At the RPBE on rescaled rev-vdW-DF2 geometries level, one As atom in Cu(110) (substitutional site, top surface layer) (remark: the same calculation in rev-vdW-DF2 missed its lab check on pure metals) shows a substitution energy (As taken from gaseous AsH3 minus 3/2 H2, Cu returned to solid Cu) of -1.28 eV and a segregation energy (from the like site 3.7 Å deep, negative if this site is favored) of -1.21 eV.

At the DFT (r2SCAN) level, ZnO in P63mc, No. 186 (wurtzite-type, stretched along [2-1-10] with transverse and shear stresses relaxed to zero) shows a transverse strain (along [0001], at 1% tensile strain) of -0.3 %, a transverse strain (along [0001], at 2.5% tensile strain) of -0.7 %, a transverse strain (along [0001], at 5% tensile strain) of -1.4 %, a transverse strain (along [0001], at 7.5% tensile strain) of -2.3 %, a transverse strain (along [0001], at 10% tensile strain) of -3.3 % and a transverse strain (along [0001], at 12.5% tensile strain) of -4.3 %.